DFT results

formula	case	functional	remark	(+4/+3) charge transition level above the a-La₂O₃ VBM [eV]	(+2/+1) charge transition level above the a-La₂O₃ VBM [eV]
V_O–S complex near the a-La₂O₃/a-SiO₂ interface	1.8 Å deep in a-La₂O₃, measured from interface 1	DFT (r2SCAN)	one site in one model; a metastable level in HSE06; the defect moves or rebonds away from this site; includes a wider rearrangement of the stack; an unsure charge correction; its depth differs with its charge; the same calculation in HSE06 missed its lab check	2.40	2.43